First-principles data

[r²SCAN shifted to the HSE06 gap] bismuth magnesium titanate (No. 99): theoretical onset–gap separation (E_onset − E_gap) = 1.06 eV, lowest photon energy with direct absorption coefficient α_dir ≥ 10 μm⁻¹ = 3.64 eV, coefficient of direct absorption for 589 nm light = 0.00 per μm, theoretical maximum power conversion efficiency of a 0.5 μm thick solar cell from direct absorption = 1.1 %
[r²SCAN+U shifted to the HSE06 gap] Cu2CoMn3(PO4)6 (No. 1): theoretical onset–gap separation (E_onset − E_gap) = 0.06 eV, lowest photon energy with direct absorption coefficient α_dir ≥ 10 μm⁻¹ = 2.42 eV, coefficient of direct absorption for 589 nm light = 0.00 per μm, theoretical maximum power conversion efficiency of a 0.5 μm thick solar cell from direct absorption = 17.6 %
[r²SCAN+U shifted to the HSE06 gap] lanthanum bismuth manganese oxide (LaBiMn2O6) (No. 26): theoretical onset–gap separation (E_onset − E_gap) = 0.89 eV, lowest photon energy with direct absorption coefficient α_dir ≥ 10 μm⁻¹ = 2.63 eV, coefficient of direct absorption for 589 nm light = 0.086 per μm, theoretical maximum power conversion efficiency of a 0.5 μm thick solar cell from direct absorption = 10.0 %
[r²SCAN+rVV10 shifted to the HSE06 gap] cesium silver cadmium telluride (CsAgCdTe2) (No. 119): theoretical onset–gap separation (E_onset − E_gap) = 0.11 eV, lowest photon energy with direct absorption coefficient α_dir ≥ 10 μm⁻¹ = 3.25 eV, coefficient of direct absorption for 589 nm light = 1.9 per μm, theoretical maximum power conversion efficiency of a 0.5 μm thick solar cell from direct absorption = 22.0 %